DFT results

compound & space group & system & experiment & functional & remark & result \\
\hline
copper(II) sulfide & R-3m, no. 166 & - & CuS (covellite, P63/mmc): formation enthalpy -53.1 kJ/mol, or -0.275 eV/atom (298.15 K) & r2SCAN+D4 & - & E_form -0.16 eV atom⁻¹ \\
sodium orthoniobate & I-43m, no. 217 & - & - & the Bethe-Salpeter equation (on r2SCAN's bands) & - & S1 exciton binding energy (BSE) 1.929 eV; ΔEST 517.8 meV; E(first non-dark singlet) − E(S1) 164 meV; splitting between the lowest singlet and the lowest bright exciton 460 meV \\
Be3P2Se2 & I4_1/amd, no. 141 & (1 1 8) facet & - & r2SCAN+rVV10 & may be polar & E_surf 1.05 J m-2 \\
Sn7Mn5 & I4mm, no. 107 & - & - & r²SCAN & the magnetic order is undecided & total magnetic moment per atom 0.91 μ_B/atom \\
Ni3O4 & Cmmm & temperature: 300 & - & Boltzmann equation in r2SCAN+U & without scattering by spins & average lattice thermal conductivity at 300 K from the Boltzmann transport equation with r2SCAN+U 23.72 W m⁻¹ K⁻¹; lattice thermal conductivity κl along the lowest-conductivity direction, calculated with r²SCAN+U at 300 K 17.46 W m⁻¹ K⁻¹; r2SCAN+U anisotropy ratio (max/min) of the lattice thermal conductivity at 300 K 2 \\
2H-VS2 & P63/mmc & - & - & r2SCAN+rVV10 & - & highest magnetic moment on any atom 0.92 μ_B; magnetisation μ0M 0.00 T; magnetic energy difference ΔE = E_other − EFM (lowest-energy other order) -1 meV per magnetic atom \\
CrFeKCs3O8 & P3m1, no. 156 & - & - & r²SCAN & - & QS of ⁵⁷Fe 0.14 mm/s \\
ordered In0.5Ga0.5S & P6_3mc, no. 186 & - & - & HSE06 & - & electron Fermi-surface complexity factor calculated with the HSE06 hybrid functional 1; effective mass m* of electrons along the axis of smallest mass from the HSE06 hybrid functional 0.20 m_e; HSE06 conduction-band effective mass in the heavy-mass direction 0.24 m_e; smallest HSE06 direct gap between the first and second conduction bands near the band edge 0.51 eV; assured Fermi surface complexity factor for electrons from HSE06 1; assured m*_DOS,e (HSE06) 0.21 m_e \\
ordered inverse spinel magnesium indium oxide & P4_122, no. 91 & - & - & HSE06 & - & theoretical bandgap 3.05 eV \\
ZnNiYSi2 & I-4m2, no. 119 & (1 1 0) facet, without spin polarization & - & GGA-PBEsol & - & E_surf 1.74 J m-2 \\
Cs2SiICl3 & Pnma, no. 62 & window: 120 400 & - & r2SCAN+rVV10 & - & Raman scattering efficiency of the strongest peak in the 120–400 cm⁻¹ range 512.7 10⁻⁹ per cm and steradian; differential Raman cross-section per unit volume summed over all non-LO lines between 120 and 400 cm⁻¹ 1519.5 10⁻⁹ per cm and steradian; area of the most intense Raman band in the 120–400 cm⁻¹ range as a percentage of the full-spectrum area 24 %; highest Γ-point phonon frequency without LO–TO splitting 411 cm⁻¹ \\
Cu2TlAsS4 & Ama2, no. 40 & temperature: 300 & - & r²SCAN & - & phonon thermal conductivity κph in the direction where it is highest, from the Boltzmann equation with r2SCAN at 300 K 0.60 W m⁻¹ K⁻¹; directionally averaged lattice thermal conductivity κl at 300 K for a monoisotopic composition (Peierls–Boltzmann equation, r2SCAN) 0.58 W m⁻¹ K⁻¹; fractional four-phonon contribution to the inverse lifetime of heat-carrying phonons at 300 K from Boltzmann transport theory at the r2SCAN level 17.6 %; Λ at κ_cum/κL = 0.5 (r2SCAN phonon BTE, 300 K) 25.0 nm; a-axis lattice thermal conductivity at 300 K (r2SCAN, phonon BTE) 0.60 W m⁻¹ K⁻¹; lattice thermal conductivity along the b axis at 300 K (BTE, r2SCAN) 0.60 W m⁻¹ K⁻¹ \\